Simulation summary

At the HSE06+rVV10 on r²SCAN+rVV10 geometries level, one Ta atom on a free-standing trigonal-prismatic (1H) MoS2 monolayer with two adjacent S top-bottom pairs missing (remark: not checked against measurements; leaving the opening costs more) shows a penetration barrier through the sheet from the landing site of 1.56 eV.
According to PW6B95-D3(BJ)//ωB97X-D3(BJ), the gas-phase reaction Hf(CH3O)3Cp + Si(NH2)4 → Hf(CH3O)3(NH2) + Si(NH2)3(cyclo[CHCHCHCHCH]) (second reactant: a molecular model of an amino group; surface modeled: silicon nitride) (remark: not checked against measurements; another of the model's groups binds in the highest saddle, which may lie too low) has a ΔHTS (298 K, singlet, step 2 of 2, vs. separated reactants) of 93.5 kJ/mol.